- bare rutile SnO2(110), reaction HfCl4 → HfCl3* + Cl* (dissociative adsorption), slab model with a 1.29 nm² lateral cell: RPBE//r2SCAN+rVV10 (remark: r2SCAN+rVV10 missed its lab check on barriers; sensitive to the slab's thickness; the saddle may be that of another motion) energy barrier measured from the adsorbed state 0.11 eV, apparent barrier referenced to separated reactants -0.86 eV, backward reaction barrier 0.77 eV
- amorphous Ta2O5 between TiN(001) electrodes with 5.2 more O per nm², Ta atom (bonded to 6 O at 1.90 to 2.15 Å and 1 N at 2.81 Å; 2.7 Å into the amorphous Ta2O5 from the electrode's outer plane) in a stack: PBEsol ΔSCF on r2SCAN geometries (remark: atoms' shifts narrowly missed their lab check; one small model of the interface; the shift's zero is unsure by a few tenths of an eV) ΔBE(Ta 4f) vs. the mean in amorphous Ta2O5 at 3–5.5 Å from the metal -0.14 eV, Ta 4f binding energy shift due to initial-state effects, relative to the mean over Ta atoms in the amorphous Ta2O5 lying 3 to 5.5 Å from the metal 0.08 eV, Ta 4f binding-energy shift due to final-state effects (reference: average line in amorphous Ta2O5, 3 to 5.5 Å from the metal) -0.22 eV